Simulation summary

InGaZnO4 in the amorphous state, O atom (bonded to 2 Ga and 1 Zn; 2.91 Å from the defect) at an O vacancy (charge +2; the missing O was bonded to 1 In, 1 Ga and 2 Zn; nearest metals Zn at 1.9 Å, Ga at 2.4 Å, Zn at 2.5 Å, In at 2.6 Å and Ga at 3.4 Å) | r2SCAN (remark: not checked against measurements; a learned potential made the glass; includes a lasting rearrangement of the glass; without the cell's charged background, about 0.2 eV higher per unit of positive charge; with the core hole its sign may differ) | initial-state O 1s binding-energy shift (relative to its element's mean in the defect-free film) 0.09 eV | initial-state O 1s binding-energy shift (relative to the same atom without the defect) 0.07 eV